Simulation summary

Crystal & Space group & System & Theory & Remark & Result \\
\hline
clean (110) surface of tungsten & - & reaction Hf(NO3)4 → HfN4O12* (with its ring open) at a full inhibitor layer of acetic acid (bound by AcOH → C2H3O2* + ½ H2; 7.4 per nm²), less one molecule per cell,, 1.48 nm² supercell & rev-vdW-DF2//r²SCAN+rVV10 & not checked against measurements; a higher saddle may lie on the way; an unconfirmed saddle; the inhibitors move aside, over an unknown barrier & saddle-point energy relative to the isolated reactants -1.01 eV \\
an O vacancy with added F near the interface of amorphous Al2O3 on amorphous In3GaZn2O8 & - & 0.4 Å into the amorphous Al2O3 from interface 1 & HSE06 hybrid DFT & one site in one model; a lower structure may be missing; not checked against measurements & E$_b$ (positive if bound) vs. interstitial F 4.8 Å into amorphous Al$_2$O$_3$, E$_F$ at the valence band maximum of amorphous In$_3$GaZn$_2$O$_8$ 1.21 eV; E$_b$ (positive if bound) vs. interstitial F 4.8 Å into amorphous Al$_2$O$_3$, E$_F$ at mid-gap of amorphous In$_3$GaZn$_2$O$_8$ 1.21 eV; E$_B$, positive when bound, relative to interstitial F 4.8 Å deep in amorphous Al$_2$O$_3$, E$_F$ = E$_{CBM}$ of amorphous In$_3$GaZn$_2$O$_8$ 1.21 eV \\
AlAs & - & B substituting for As (B$_\text{As}$), using elemental reference phases for the atomic chemical potentials & HSE06 hybrid DFT & not checked against measurements & midgap formation energy 3.38 eV; lowest-formation-energy charge state at midgap -2 e; formation energy at the VBM for charge state 0 4.31 eV; formation energy at the VBM for charge state -1 4.66 eV; formation energy at the VBM for charge state -2 5.46 eV \\
MoO(H$_2$O)N/β-Mo$_2$N(001) (mixed Mo/N termination) & - & - & rev-vdW-DF2 & - & shortest bond from adsorbate Mo to surface Mo 2.53 Å; shortest N–Mo bond length between adsorbate and surface 2.09 Å; shortest O–Mo bond length between adsorbate and surface 2.03 Å; r(Mo–N) within the adsorbate 1.81 Å; longest Mo-O bond length in the adsorbate 2.22 Å; longest O-H bond length in the adsorbate 0.99 Å \\
amorphous In-Ga-Zn-O (In:Ga:Zn = 1:4:1) & - & Ga atom (neighbours O at 1.86, 1.88, 2.14, 2.14 and 2.33 Å; nearest metal Ga at 2.68 Å; 3.41 Å from the defect) at an O vacancy holding one H (charge 0; as H on metal; the missing O was bonded to 2 Ga; nearest metals Ga at 1.8 Å, Ga at 2.5 Å, Zn at 2.7 Å, Ga at 2.8 Å and Zn at 3.0 Å) & LAK on r²SCAN geometries & not checked against measurements; a learned potential made the glass; the isotropic part lacks core polarization; this form is never the stable one in HSE06 & ⁶⁹Ga Fermi-contact hyperfine constant 539 MHz; smallest-magnitude ⁶⁹Ga A-tensor principal value 511 MHz; principal ⁶⁹Ga HFCC (middle in magnitude) 516 MHz; principal value of A(⁶⁹Ga) with the largest magnitude 591 MHz \\
cubic CdS & F$\bar{4}$3m, #216 & As substituting for Cd (As$_\text{Cd}$) & HSE06 hybrid DFT & a further charge may be stable & most positive stable charge 3 e; lower end of the stable charge-state range 0.00 e \\
adsorbed layer of Cl atoms on Si-terminated Mo$_3$Si(110) & - & surface cell area 1.35 nm² & optB88-vdW//rev-vdW-DF2 & not checked against measurements & average formation energy per adsorbate at a coverage of 0.7 nm⁻², relative to gas-phase Cl$_2$ -1.95 eV; average formation energy per adsorbate at a coverage of 3.0 nm⁻², relative to gas-phase Cl$_2$ -1.97 eV; average formation energy per adsorbate at a coverage of 4.4 nm⁻², relative to gas-phase Cl$_2$ -1.96 eV; average formation energy per adsorbate at a coverage of 5.9 nm⁻², relative to gas-phase Cl$_2$ -1.98 eV; average formation energy per adsorbate at a coverage of 7.4 nm⁻², relative to gas-phase Cl$_2$ -1.95 eV; average formation energy per adsorbate at a coverage of 8.9 nm⁻², relative to gas-phase Cl$_2$ -1.86 eV \\
Ni$_4$LaB & P6/mmm, #191 & r²SCAN geometry & LAK + Boltzmann transport with a constant mean free path & the same calculation in r2SCAN missed its lab check; so anisotropic that a polycrystal's value can lie far from the mean & ordinary low-field Hall coefficient R$_H$ for B ∥ a at 295 K (negative for electrons) 2.03 ×10⁻¹⁰ m³/C; ordinary weak-field Hall coefficient at 295 K with the field along the c axis (negative for electron-like carriers) 5.15 ×10⁻¹⁰ m³/C; direction-averaged initial slope dρ_H/dB of the ordinary Hall resistivity at 295 K (negative if electron-like) 3.07 ×10⁻¹⁰ m³/C \\
amorphous In-Ga-Zn-O (In:Ga:Zn = 4:2:3) & - & In atom (bonded to 5 O; 2.97 Å from the defect) at an O vacancy (charge 0; the missing O was bonded to 1 In, 1 Ga and 1 Zn; nearest metals Ga at 1.6 Å, Zn at 1.7 Å, In at 2.3 Å, In at 3.0 Å and Zn at 3.1 Å) & r2SCAN meta-GGA & not checked against measurements; a learned potential made the glass; with the core hole its sign may differ & initial-state ΔBE(In 1s) vs. the In mean in the defect-free film -0.27 eV; initial-state indium 1s core-electron binding energy minus that of the same atom without the defect 0.07 eV \\
interstitial O in a stack of monoclinic HfO2(001) between TiN(111) electrodes & - & 0.9 Å from the electrode's outer plane at interface 1, 6.3×10¹³ per cm² & r2SCAN meta-GGA & one site in one model & Bader electron transfer from the defect to the electrode -0.80; nearest-neighbor distance of the O atom, to Hf 1.97 Å; Bader charge of the O atom -1.35 e \\
free-electron attachment to vapor-phase SO$_2$H$_2$ releasing one oxygen atom and leaving S(O)H$_2$⁻ as a loosely bound adduct of its fragments & - & - & r²SCAN-D4//ωB97X-D3(BJ) & not checked against measurements & thermochemical onset at 0 K 3.61 eV \\
α-Al$_2$O$_3$ & R$\bar{3}$c, #167 & H-H pair (H$_\text{i}$–H$_\text{i}$), charge +2, C1 symmetry, local vibrational mode: the highest of 6, mainly a stretch of O-H & HSE06 at r²SCAN's lattice & rough, as the stretch pulls hard on its neighbours & harmonic frequency ω 3342 cm-1 \\
gas-phase silylation reaction InCl$_3$ + SiHCl$_3$ → In(SiCl$_3$)Cl$_2$ + HCl & - & - & transition-state theory with Eckart tunneling on PW6B95-D3(BJ)//ωB97X-D3(BJ) & not checked against measurements & log10(k$_∞$/cm³ molecule⁻¹ s⁻¹) at 100 °C -34.2; log10(k$_∞$/cm³ molecule⁻¹ s⁻¹) at 200 °C -30.1; log10(k$_∞$/cm³ molecule⁻¹ s⁻¹) at 300 °C -27.4; log10(k$_∞$/cm³ molecule⁻¹ s⁻¹) at 400 °C -25.5 \\
amorphous InGaZnO$_4$ quenched at 3 K/ps & - & Ga atom (bonded to 5 O; to 4 O without the defect; 2.34 Å from the defect) at interstitial H (charge +1; as a hydroxyl; nearest metals Ga at 2.3 Å, Ga at 2.4 Å, In at 2.6 Å, Ga at 3.0 Å and Ga at 3.0 Å) & HSE06 on r²SCAN geometries & such values missed their lab check; a learned potential made the glass & ⁷¹Ga quadrupolar coupling constant C_Q 21.9 MHz \\
amorphous In-Ga-Zn-O (In:Ga:Zn = 4:1:1) & - & In atom (bonded to 6 O; 2.16 Å from the defect) at an O vacancy (charge +2; the missing O was bonded to 2 In and 1 Ga; nearest metals In at 2.1 Å, In at 2.2 Å, Ga at 2.2 Å, In at 3.2 Å and In at 3.9 Å) & HSE06 on r²SCAN geometries & such values missed their lab check, which had only other elements; a learned potential made the glass & QCC C_Q for In-115 215 MHz \\
H interstitial near the GeO$_2$–Ge(001) interface & - & on the a-GeO$_2$ side, 3.7 Å from interface 1, bonds to O: 1 at charge +1, 1 at charge -1 & HSE06 hybrid DFT & one site in one model; the H stays a proton, with its electrons on the stack's own atoms; this method missed its lab check; includes rebonding & configuration coordinate displacement ΔQ for the +1/0 transition 7.8 amu^½ Å \\